Formula & Symmetry & Functional & Theoretical density [g/cm3] & Energy relative to competing phases [meV atom⁻¹] & Density of states at the Fermi energy [per eV per atom] \\
\hline
NiMgHo & P$\bar{6}$2m & PBEsol & 7.21 & 45 & 0.84 \\